Simulation summary

RPBE//rev-vdW-DF2 gives the β-Mo2N(001) surface reaction MoCl5(ad) + H(ad) → MoCl4(ad) + HCl(ad) (Mo/N termination) (remark: this method puts whole depositions too far uphill) a surface reaction energy ΔE, each adsorbate in its own cell of 1.04 eV. RPBE//r2SCAN+rVV10 predicts that the etch step *MoF + *F → MoF2(g) (the Mo is an adatom, and takes F from the terrace) on Mo(110) with 0.9 F per nm² on its terrace (1.12 nm² cell) (remark: not checked against measurements) has a reaction energy with the products still adsorbed of 0.41 eV and a reaction energy to the adsorbed product in its lowest form found of -0.18 eV. RPBE//rev-vdW-DF2 gives *CH2N → *CH2 + *N on Mo3Si(110) (Si-terminated) (remark: not checked against measurements) a surface reaction energy ΔE, each adsorbate in its own cell of 0.36 eV. optB88-vdW//rev-vdW-DF2 predicts that the reaction TiBr4* + Si* → TiBr3* + SiBr* on Si/Ti-terminated C54-TiSi2(131) (axes a < b < c) (remark: this method puts whole depositions too far uphill) has a surface reaction energy ΔE, each adsorbate in its own cell of 0.42 eV.